[HSEsol] Hg1 K1 Rb1 Te2 [I-4m2, tetragonal]: net magnetization = 0.00 Bohr magnetons per atom
[r2SCAN+rVV10] Al2 As1 Bi1 O6 [R3, rhombohedral]: net magnetization = 0.00 Bohr magnetons per atom
[DFT (r2SCAN)] In1 Na2 S4 Sb1 [C2, monoclinic]: net magnetization = 0.00 Bohr magnetons per atom
[DFT (r2SCAN)] Mo3 Rb1 S3 [P63/m, hexagonal]: net magnetization = 0.00 Bohr magnetons per atom
[DFT (r2SCAN)] Pt2 U1 [I4/mmm, tetragonal]: net magnetization = 0.00 Bohr magnetons per atom
[DFT (r2SCAN)] Li2 Mg2 O9 W2 [P-3c1, trigonal]: net magnetization = 0.00 Bohr magnetons per atom
[DFT (r2SCAN)] Mo1 N1 Nb1 [P4/nmm, tetragonal]: net magnetization = 0.00 Bohr magnetons per atom
[DFT (r2SCAN)] Ba4Al5Ge3 [P-6m2]: net magnetization = 0.00 Bohr magnetons per atom
[DFT-PBE] cubic Laves phase PuRu2: net magnetization = 1.33 Bohr magnetons per atom
[DFT-PBE] Cs2 Hg1 Te2 [I4/mmm, tetragonal]: net magnetization = 0.00 Bohr magnetons per atom
[DFT (r2SCAN)] Cs1 F1 I1 [I4/mmm, tetragonal]: net magnetization = 0.00 Bohr magnetons per atom
[hybrid DFT (HSE06)] Ni1 O6 Po1 Sr2 [Fm-3m, cubic]: net magnetization = 0.20 Bohr magnetons per atom
[DFT-PBE] Sr2Fe2N3 [C2/c]: net magnetization = 0.00 Bohr magnetons per atom
[DFT (r2SCAN)] Hg1 La1 Pd1 [P-62m, hexagonal]: net magnetization = 0.00 Bohr magnetons per atom
[HSE06+D3] BeCN2 [R3m]: net magnetization = 0.00 Bohr magnetons per atom
[r2SCAN+U] Cl2 I1 Ti1 [P1, triclinic]: net magnetization = 0.25 Bohr magnetons per atom
[hybrid DFT (HSE06)] F6 Hg2 Pt1 [I4/mmm, tetragonal]: net magnetization = 0.00 Bohr magnetons per atom
[r2SCAN+U] NiCoCl4 [P2/m]: net magnetization = 0.17 Bohr magnetons per atom
[vdW-DF3-opt2] BiCdO2Br [Cmcm]: net magnetization = 0.00 Bohr magnetons per atom
[r2SCAN+rVV10] Au1 Ga1 O2 [I41/a, tetragonal]: net magnetization = 0.00 Bohr magnetons per atom
[DFT (r2SCAN)] Fe2O(AsO4) [I41md]: net magnetization = 0.00 Bohr magnetons per atom
[DFT-PBE] B1 H1 Zr1 [Cmcm, orthorhombic]: net magnetization = 0.00 Bohr magnetons per atom
[HSEsol] Li2 P1 Rb1 S4 [I-42m, tetragonal]: net magnetization = 0.00 Bohr magnetons per atom
[DFT (r2SCAN)] Ge1 I2 La2 [P-3m1, trigonal]: net magnetization = 0.00 Bohr magnetons per atom